{"compound": "LiNbIr6", "space_group": "No. 225", "method": "r²SCAN", "net magnetic moment [μB/atom]": 0.00}
{"compound": "Na2As", "space_group": "No. 140", "method": "r²SCAN", "net magnetic moment [μB/atom]": 0.00}
{"compound": "Bi2Si2O7", "space_group": "No. 2", "method": "r²SCAN", "net magnetic moment [μB/atom]": 0.00}
{"compound": "In4As3P", "space_group": "No. 25", "method": "r2SCAN+rVV10", "net magnetic moment [μB/atom]": 0.00}
{"compound": "HfSe2S", "space_group": "No. 11", "method": "HSE06+D3", "net magnetic moment [μB/atom]": 0.00}
{"compound": "K2GaVO4", "space_group": "No. 61", "method": "r2SCAN+U", "remark": "the magnetic order is undecided", "net magnetic moment [μB/atom]": 0.25}
{"compound": "CsCdSbTe3", "space_group": "No. 63", "method": "r²SCAN", "net magnetic moment [μB/atom]": 0.00}
{"compound": "BeGaB", "space_group": "No. 216", "method": "r²SCAN", "net magnetic moment [μB/atom]": 0.00}
{"compound": "MnFe6Ge2", "space_group": "No. 164", "method": "r²SCAN", "net magnetic moment [μB/atom]": 0.00}
{"compound": "Ni2(PO4)F", "space_group": "C2/c", "method": "r2SCAN+U", "net magnetic moment [μB/atom]": 0.00}
{"compound": "Ba6ZrO8", "space_group": "No. 225", "method": "r²SCAN", "net magnetic moment [μB/atom]": 0.00}
{"compound": "TiTaO4", "space_group": "No. 65", "method": "r²SCAN", "remark": "the magnetic order is undecided", "net magnetic moment [μB/atom]": 0.00}
{"compound": "PbTe2", "space_group": "No. 205", "method": "r2SCAN+rVV10", "net magnetic moment [μB/atom]": 0.00}
{"compound": "ZrTeSe2", "space_group": "No. 2", "method": "r2SCAN+rVV10", "net magnetic moment [μB/atom]": 0.00}
{"compound": "ZrNb2SnH6", "space_group": "No. 139", "method": "r²SCAN", "net magnetic moment [μB/atom]": 0.00}
{"compound": "GeW2O6", "space_group": "Pbcn", "method": "r2SCAN+U", "net magnetic moment [μB/atom]": 0.00}
{"compound": "LaScTe6", "space_group": "No. 59", "method": "r2SCAN+rVV10", "net magnetic moment [μB/atom]": 0.00}
{"compound": "AgHgZnInSeS3", "space_group": "No. 1", "method": "HSEsol", "net magnetic moment [μB/atom]": 0.00}
{"compound": "MgBe7Te8", "space_group": "F-43m", "method": "r2SCAN+rVV10", "net magnetic moment [μB/atom]": 0.00}
{"compound": "NaSrBi", "space_group": "P-62m", "method": "r²SCAN", "net magnetic moment [μB/atom]": 0.00}
{"compound": "Cu2MnTi2O8", "space_group": "No. 5", "method": "r2SCAN+U", "remark": "the magnetic order is undecided", "net magnetic moment [μB/atom]": 0.00}
{"compound": "La17Sc15O48", "space_group": "No. 2", "method": "r²SCAN", "net magnetic moment [μB/atom]": 0.00}
{"compound": "MgB2Se4", "space_group": "No. 82", "method": "r2SCAN+rVV10", "net magnetic moment [μB/atom]": 0.00}
{"compound": "InAl2Sb3", "space_group": "No. 44", "method": "r2SCAN+rVV10", "net magnetic moment [μB/atom]": 0.00}